Calculated properties

Calculations on the reaction Ru(Me-amd)2(CO)2* → Ru(CH3NC(CH3)NCH2)(Me-amd)(CO)2* + H* on Ru(0001) precovered with 5.0 CH3 per nm² (1.59 nm² cell, Me-amd: N,N'-dimethylacetamidinate) with rev-vdW-DF2 (remark: this method missed its lab check on clean surfaces' barriers; the clean surface was searched harder than the layer; it binds differently on the clean surface) yield a change in apparent activation energy relative to the clean surface, both measured from the gas phase of 2.76 eV.
Calculations on cleavage of H from cyclo[CH2CH2CH2CH2CH2]*, yielding cyclo[CH2CH2CH2CH2CH]* and H*, on the (101) facet of Al/Cu-terminated θ-CuAl2 with rev-vdW-DF2 (remark: not checked against measurements) yield an energy change of the surface reaction, each species adsorbed on its own of 0.21 eV.
Calculations on the reaction Al(CH3CH(CH2)CH3)(Me-amd)* → Al(CH3CH(CH2)CH3)* + Me-amd* on Al-terminated Ni2Al3(10-11) (Me-amd: N,N'-dimethylacetamidinate) with rev-vdW-DF2 (remark: this method puts whole depositions too far uphill) yield an energy change of the surface reaction, each species adsorbed on its own of 0.01 eV.
Calculations on the band of the bend of CH bonded to two C and Hf (mixed with the C-C stretch of CH bonded to two C and Hf; the 3rd highest in wavenumber of 5 such; 2 modes per cell) at the reacting site after the step O-Hf(C5H5)(NMe2)(OH)* + H2O → O-Hf(C5H5)(OH)2* + HNMe2 (earlier: HfCp(NMe2)3 binds at O-H and loses NMe2 as HNMe2, then H2O replaces the grafted group's NMe2 with OH, releasing HNMe2) on α-cristobalite SiO2(101) slab bearing 4.9 single silanols (≡Si-OH) per square nanometer of surface (1.6 nm² cell) with PBEsol (remark: such values missed their lab check in r2SCAN+rVV10; the product may have lower forms) yield an intensity-weighted band centre (harmonic) of 1005 1/cm.
With r2SCAN on rescaled PBEsol geometries, we obtain for a free-standing 3 nm thick (111) film of Ni in Fm-3m (15 atomic layers, 300 K, current along [1-21]) (remark: not checked against measurements) a Sharvin conductance per unit width with EF shifted by -0.2 eV of 52.7 G₀/nm, a Sharvin conductance per unit width with EF shifted by -0.1 eV of 53.6 G₀/nm, a Sharvin conductance per unit width with EF shifted by +0.1 eV of 57.8 G₀/nm and a Sharvin conductance per unit width with EF shifted by +0.2 eV of 57.3 G₀/nm.
With r2SCAN, we obtain for an O atom (neighbours Ga at 1.86 Å (which has 4 O), Ga at 1.87 Å (3 O), In at 2.27 Å (6 O); 2.2 Å from the defect) at an O vacancy (charge 0; the missing O was bonded to 1 In and 2 Ga; nearest metals Ga at 1.2 Å, In at 2.2 Å, Ga at 2.6 Å, Ga at 2.8 Å and Ga at 3.5 Å) in non-crystalline In-Ga oxide of metal composition In:Ga = 1:2 (remark: not checked against measurements; a learned potential made the glass; with the core hole its sign may differ) an initial-state O 1s core-level binding energy shift relative to the O average in the defect-free film of -0.05 eV and an initial-state O 1s core-level binding energy shift relative to the same atom in the defect-free structure of 0.50 eV.
With ωB97X-D3(BJ), we obtain for the TS of the protolysis Pt(CH3)I(CO)2(g) + HI(g) → PtI2(CO)2(g) + CH4(g) (singlet path) a magnitude of the imaginary vibrational frequency of 1045 1/cm, a length of the additional Pt-H bond between the two reactants of 1.75 Å, a Mayer bond order for the additional inter-reactant Pt-H bond of 0.22 and a Hirshfeld charge of the first reactant fragment of 0.27 e.
Calculations on the reaction Zn(C2H5)2(g) → ZnC2H5* + C2H5* (dissociative adsorption; ZnC2H5 goes to the N rest atom and C2H5 to the Al adatom) at an adatom and the nearest rest atom (bare Al and bare N) on clean AlN(000-1)-2×2 with Al adatoms (1.00 nm² cell) with r2SCAN+rVV10 yield a ZPE correction to the adsorption energy of the unreacted adsorbed state of -0.03 eV and a ΔE_ZPE of the product state, referenced to the separated reactants of -0.02 eV.
Calculations on a defect pair of a vacancy on the Ta sublattice and vanadium substituting for Ta in WC-type tantalum mononitride (in the lowest form on its migration path) with r2SCAN (remark: not checked against measurements) yield a relaxation volume ΔV_rel of -6.9 Å^3, a local magnetic moment on the solute atom of 0.9 μ_B and a ΔM_tot (defective minus pristine cell) of 1.6 μ_B.
Calculations on CH2OH adsorbed on the (111) surface of Ir precovered with 2.5 Me-amd per nm² (1.61 nm² cell, Me-amd: N,N'-dimethylacetamidinate) with r2SCAN+rVV10//rev-vdW-DF2 (remark: the same calculation in rev-vdW-DF2 missed its lab check on clean surfaces) yield a formation energy taking CH4(g), H2O(g) and H2(g) as reference states of 0.88 eV.
With rev-vdW-DF2, we obtain for an ordered monolayer of the thiol C11H24S (R-SH → RS* + ½ H2, R = undecyl) on clean RuAl(110) (3.99 molecules per nm², 1 per cell) (remark: this kind of calculation missed its lab check; r2SCAN+rVV10's magnetism here may be an artefact; such tilts were far too large) a tilt angle of the tails relative to the surface normal of 45 deg.
Calculations on a defect pair of Y substituting for Hf and Ga substituting for Hf (YHf–GaHf) in HfZrO4 (hafnium zirconate) in Pc, No. 7 (polar orthorhombic phase, Hf and Zr in alternate (001) planes, charge -1, spin 1/2, about C1 symmetry, nucleus: Hf with 7 O at 2.05 to 2.24 Å, 3.64 Å from the atom with the most spin) with HSE06 (remark: a lower, rearranged state exists; the isotropic part lacks core polarization) yield a Hf-177 isotropic HFCC of -8.62 MHz and a dipolar ¹⁷⁷Hf hyperfine coupling constant T (A∥ = a_iso + 2T) of 0.30 MHz.
Calculations on a Ta interstitial (Ta_i) in GaAs (gallium(III) arsenide) (charge +2, spin 3/2, about Td symmetry, nucleus: Ga with 4 As at 2.44 to 2.47 Å, 6.22 Å from the atom with the most spin, mean of 12 alike) with HSE06 yield a N↑ − N↓ in the atom's Voronoi cell of 0.002 electrons and a Np↑ − Np↓ in the atom's PAW sphere of 0.001 electrons.
With PBEsol on HSE06 geometries, we obtain for a defect pair of Ge substituting for Al and Cl substituting for O (GeAl–ClO) in α-aluminium oxide (charge -1, spin 1/2, about C1 symmetry, nucleus: Al with 5 O at 1.80 to 1.99 Å and 1 Cl at 2.12 Å, 4.4 Å from the atom with the most spin) (remark: the isotropic part lacks core polarization) a ²⁷Al isotropic hyperfine coupling constant of 17.5 MHz and an axial part b of the aluminum-27 hyperfine interaction (A∥ = A_iso + 2b) of 1.22 MHz.
Calculations on the reaction SiCl3N(C(CH3)(NCH3))(CH3)* ⟶ SiCl2N(C(CH3)(NCH3))(CH3)* + Cl* on a NiSi(010) slab terminated by Ni and Si (cell axes ordered b < a < c) with rev-vdW-DF2 (remark: this method missed its lab check; a lower, chelated state may have been missed; the saddle is mainly another motion than the bond's breaking) yield a forward activation barrier from the adsorbed reactant of 0.59 eV.
Calculations on an additional zirconium atom in the amorphous Ta50N32O18 matrix (relaxed from the largest voids, mean over sites) with PBEsol on r2SCAN geometries (remark: not checked against measurements; a learned potential made the glass; an estimate, as the glass settled further at some sites) yield a dissolution energy relative to bulk Zr of -1.61 eV.
Calculations on Zr interstitial migration in quartz-type germanium oxide (path: the lowest for long-range travel along one line, charge +4) with PBEsol (remark: a rival form or path lies close; not checked against measurements) yield a lowest eigenvalue of the saddle-point elastic dipole tensor relative to the orientation-averaged ground state (positive for lattice expansion) of -4.5 eV, an intermediate principal value of the saddle-point elastic dipole tensor relative to the orientation-averaged ground state (positive = expansive) of -1.9 eV and a largest principal value of the saddle-point elastic dipole tensor relative to the orientationally averaged ground-state dipole tensor (positive for lattice expansion) of 6.0 eV.
With ωB97M-V/SMD//B3LYP-D4, we obtain for the aqueous cleavage of the Si-N bond of Si(OH)2F-NHSiH3 (a cluster model of silicon nitride) by HF with H3O⁺ (3 further explicit waters, etchant at 1 mol/L, its parts already together, associative path) (remark: this method missed its lab check) a ΔG of the reactant complex vs. separated reactants (25 °C) of 26.9 kJ mol⁻¹.
Calculations on gaseous WCl2Br3 (name: tribromodichlorotungsten) with G0W0@ωB97X-D3(BJ)//ωB97X-D3(BJ) (remark: not checked against measurements) yield an EB of occupied level 1 (numbered from the HOMO, degenerate levels grouped) of 8.5 eV, an EB of occupied level 2 (numbered from the HOMO, degenerate levels grouped) of 10.1 eV, an EB of occupied level 3 (numbered from the HOMO, degenerate levels grouped) of 10.3 eV, an EB of occupied level 4 (numbered from the HOMO, degenerate levels grouped) of 10.9 eV, an EB of occupied level 5 (numbered from the HOMO, degenerate levels grouped) of 11.1 eV and an EB of occupied level 6 (numbered from the HOMO, degenerate levels grouped) of 11.3 eV.
Calculations on an O atom (bonded to 1 In, 1 Ga and 1 Zn; 3.58 Å from the defect) at an O vacancy holding two H (charge +2; as one H on metal and a hydroxyl; the missing O was bonded to 1 In and 2 Ga; nearest metals Ga at 1.8 Å, In at 2.2 Å, Ga at 2.5 Å, Ga at 3.4 Å and Ga at 3.8 Å) in amorphous In-Ga-Zn-O (In:Ga:Zn = 2:3:1) with r2SCAN (remark: not checked against measurements; a learned potential made the glass; without the cell's charged background, about 0.2 eV higher per unit of positive charge; with the core hole its sign may differ) yield an initial-state O 1s core-level binding energy shift relative to the O average in the defect-free film of -0.25 eV and an initial-state O 1s core-level binding energy shift relative to the same atom in the defect-free structure of 0.06 eV.
With r2SCAN+rVV10//rev-vdW-DF2, we obtain for SiCl4 on the Co/Si-terminated (100) surface of CoSi at an initial Cl coverage of 6.8 atoms nm⁻² (1.17 nm² cell) (remark: the same calculation in rev-vdW-DF2 missed its lab check on clean surfaces; the slab's lower magnetic state isn't used) an E_ads (negative if bound) of -0.40 eV.
Calculations on In on P's site near the interface of pseudomorphic In0.5Ga0.5As on InP(001) (8.1 Å into the InP from interface 1, at a site bonded to 4 In) with HSE06 (remark: one site in one model; this method missed its lab check) yield a vertical transition level relative to the valence band maximum of In0.5Ga0.5As, q = 0 → -1 of 0.69 eV, a relaxation energy after the vertical transition from charge 0 to -1 of 0.22 eV, a vertical transition level relative to the valence band maximum of In0.5Ga0.5As, q = -1 → 0 of 0.26 eV, a relaxation energy after the vertical transition from charge -1 to 0 of 0.21 eV and a mass-weighted structural difference between the equilibrium geometries in charge states 0 and -1 of 3.5 amu^½ Å.
With ωB97X-D3(BJ), we obtain for gaseous Ru(Si(OH)3)Cp(CO)2 a dipole moment μ of 2.24 D.
Calculations on interstitial O in amorphous In-Ga-Zn oxide (In:Ga:Zn = 1:3:2) (at a site where it rests at charge 0 as a peroxide ion, with O bonded to Ga at 1.88 Å, Zn at 2.05 Å, and O bonded to Zn at 2.13 Å, In at 2.21 Å, Fermi level at the conduction band minimum, against ½O2) with DD-PBE0 (remark: a learned potential made the glass; not checked against measurements, and a related check on crystals missed; one site in one model; includes a lasting rearrangement of the glass) yield a defect formation energy E^f[X^q] for q = 0 of 0.88 eV and a defect formation energy E^f[X^q] for q = -2 of -2.30 eV.
With r2SCAN, we obtain for an O atom (bonded to 2 Ga and 2 Zn; 3.89 Å from the defect) at an O vacancy holding one H (charge +1; as H on metal; the missing O was bonded to 3 Ga; nearest metals Ga at 1.9 Å, Ga at 2.0 Å, Ga at 2.3 Å, Ga at 3.4 Å and Ga at 3.4 Å) in amorphous Ga-Zn oxide (Ga:Zn = 5:1) (remark: such values missed their lab check; a learned potential made the glass) a ¹⁷O QCC (C_Q) of 2.60 MHz and an asymmetry parameter η of the electric field gradient tensor of 0.21.
With r2SCAN+rVV10, we obtain for polar orthorhombic Hf0.75Zr0.25O2 (space group 29) with cation-site Sr at 3.12% and compensating O vacancies on 1.56% of the O sublattice (stress-free, one quasi-random Hf23Zr8SrO63 cell, uniform polarization reversal through the tetragonal structure) (remark: not checked against measurements) an energy barrier to polarisation reversal, ΔEb of 66.2 meV per formula unit, an E_reversed − E_initial (dopants fixed in place) of 29.3 meV per formula unit and a Psp (half the switching charge along c) of 49.1 μC/cm2.
With r2SCAN+rVV10//rev-vdW-DF2, we obtain for the surface reaction SiH3CH3(ad) → CH3(ad) + SiH3(ad) on Si-terminated MoSi2(10-11) (hexagonal phase) (remark: the same calculation in rev-vdW-DF2 missed its lab check) a forward activation barrier from the adsorbed reactant of 1.64 eV and a transition-state energy referenced to the vapour-phase reactant of 1.32 eV.
Calculations on AlMe2(OiPr) adsorbed on GaN(0001), with OH on three in four of the top Ga atoms and H2O on the rest (coverage 0.95 per nm², reacted: AlC5H14O (with H from the surface, on O)) with rev-vdW-DF2//r2SCAN+rVV10 (remark: not checked against measurements; the slab has an unscreened polarization field; counts from the monomer, though the vapour can be largely dimers; the surface is metastable, as it has a lower form; other products may be lower) yield a reactive adsorption energy relative to the gas-phase molecule (negative = exothermic) of -1.93 eV.
With LAK on r2SCAN geometries, we obtain for an In atom (bonded to 6 O; 3.62 Å from the defect) at interstitial H (charge -1; as H on metal; nearest metals In at 1.8 Å, In at 2.1 Å, In at 2.8 Å, Ga at 3.1 Å and In at 3.2 Å) in amorphous In-Ga-Zn-O (In:Ga:Zn = 2:1:1) (remark: such values missed their lab check, which had only other elements; a learned potential made the glass; usually not the lowest form at this charge) a C_Q(¹¹⁵In) of 161 MHz.
Calculations on a single Au adatom at an A step (with a square microfacet) of Re(0001) with RPBE (remark: the same calculation in r2SCAN+rVV10 missed its lab check on metal adatoms) yield a step-foot adsorption energy, E_ads = E(slab+atom) − E(slab) − E(atom) of -3.366 eV.
With r2SCAN, we obtain for an unsupported Ø 0.96 nm nanowire with [110] axial orientation, made of RuSi (ruthenium monosilicide) in Pm-3m, No. 221 (24 atoms per repeat, as Ru12Si12) an average change in bond distances from the unrelaxed bulk cut to the optimized geometry of -1.6 % and a largest center-to-center distance between atoms across the nanowire of 8.6 Å.
With r2SCAN+rVV10, we obtain for one Ne atom on free-standing monolayer 1H-WSe2 with one Se vacancy in the upper face (remark: bonds of the sheet break open; new bonds form within the sheet) a change in zero-point energy on going from the free gas to the transition state for passing through of 0.039 eV.